## La4Ir11 (P-3m1)
revTPSS results
magnetization M: 0.00 μB per atom

## La8 S3 Si1 Te4(011̄2) (R3̄m)
RPBE results
N adsorption energy (RPBE): -0.95 eV

## As1 Se1 Si1 (P2₁/c)
r2SCAN+rVV10 results
D_calc: 4.05 g/cm^3
E_hull (compound itself excluded from the hull): -4 meV per atom
cohesive energy: 3.83 eV per atom

## Al2 Ba2 S5 (C2/c), aluminum-site iron
r2SCAN, against HSE06's band edges results
depth of the donor charge transition level from the CBM: 3.94 eV
energy of the defect's acceptor level (E_VBM = 0): 2.26 eV
depth of the defect's deepest level from the nearer band edge: 2.04 eV

## TiFePt2 (Pmmn)
DFT-r2SCAN results
ΔEf: -0.74 eV per atom

## O4 Pt1 Zn2(101̄) (P2/c)
DFT-r2SCAN results
specific surface energy: 1.18 J m-2

## In5 Rh3 Te2 (I4̄3m)
DFT-PBEsol results
magnetization M: 0.00 μB per atom

## Al12 Ru4 Sc3 (P6₃/mmc)
DFT-r2SCAN results
D_calc: 4.74 g/cm^3
E_hull (compound itself excluded from the hull): 13 meV per atom
cohesive energy: 4.91 eV per atom
DOS at EF: 0.44 per eV per atom

## rock-salt sodium fluoride (Fm3̄m)
DFT-r2SCAN results
ΔEf: -2.95 eV per atom
observed: formation enthalpy -576.6 kJ/mol (villiaumite)

## Mg7Be16N15 (C2/m)
DFT-HSE06 results
theoretical band gap Eg: 2.07 eV

## In9Sn7PTe15 (R-3m)
r2SCAN+rVV10 results
shear elastic modulus: 17 GPa
Young's modulus of elasticity: 46 GPa

## Cu1 O6 Sr2 V1(210) (Fm3̄m)
DFT-r2SCAN results
remark: may be polar
specific surface energy: 1.08 J m-2

## Al2 Ta1 Ti1(112) (I4/mmm)
DFT-r2SCAN results
specific surface energy: 2.01 J m-2

## Ag2 Al3 Ba1 (P6/mmm)
DFT-r2SCAN results
D_calc: 5.59 g/cm^3
E_hull (compound itself excluded from the hull): 31 meV per atom
cohesive energy: 3.35 eV per atom
DOS at EF: 0.32 per eV per atom

## TaMoSe (P4/nmm)
optB86b-vdW results
V/N: 18.3 Å³/atom

## Al1 Cs1 Te2 (C2/c)
r2SCAN+rVV10 results
⟨γ⟩_Wulff: 0.22 J m-2
percentage of total facet area from the dominant form in the equilibrium morphology: 39 %
flatness of the Wulff construction: 1.11
elongation of the Wulff shape: 2.58
ECS sphericity: 0.82
formation energy ΔEf for a 5 nm crystallite: -0.921 eV per atom

## NaLiY14Si16 (Pmm2)
DFT-r2SCAN results
V/N: 21.7 Å³/atom

## Cr2 Ge1 N1 (Cmcm)
DFT-r2SCAN results
shear elastic modulus: 82 GPa
Young's modulus of elasticity: 209 GPa

## Fe1 Ge2 Th1 (P2₁/m)
DFT-r2SCAN results
ΔEf: -0.49 eV per atom

## Ca1 N1 O3 Si1 Y1 (Pnma)
DFT-r2SCAN results
bulk modulus: 100 GPa

## As1 P1 Se3 (P2₁/c)
DD-r2SCANH with spin-orbit coupling results
theoretical band gap Eg: 2.53 eV

## LaScO₃ (lanthanum scandate) (R3̄c)
r2SCAN+U results
ΔEf: -3.90 eV per atom

## Ag1 Al2 O4 (P2₁/m)
DFT-PBEsol results
bulk modulus: 119 GPa

## C3 Sc1 Sn1 Ta1 Zr2(101̄0) (P6₃mc)
DFT-r2SCAN results
specific surface energy: 1.83 J m-2

## Si39C41 (C2), neutral Si vacancy
DFT-r2SCAN results
vacancy-induced Δμ_tot: 0.00 μ_B

## LiIn5Se4S4 (P-42m)
r2SCAN+rVV10 results
magnetization M: 0.00 μB per atom

## Cu₃TaTe₄ (copper tantalum telluride) (P4̄3m), (100) face
r2SCAN+rVV10 results
remark: may be polar
specific surface energy: 0.68 J m-2

## SnP2N4 (Cmm2)
DFT-HSE06 results
theoretical band gap in the presence of spin-orbit coupling: 3.77 eV

## PrSi₂ (praseodymium disilicide) (I4₁/amd), (112) face
DFT-r2SCAN results
WF: 3.84 eV

## Sr3Ga2Ge4O14 (P321), (10-10) surface
DFT-r2SCAN results
ionisation energy: 5.66 eV

## Ag2 Cu1 Ta1 Te4 (P4̄2m)
DFT-r2SCAN results
V/N: 30.9 Å³/atom

## Pb7 S24 Tc1 (Cm)
r2SCAN+rVV10 results
remark: the magnetic order is undecided
magnetization M: 0.09 μB per atom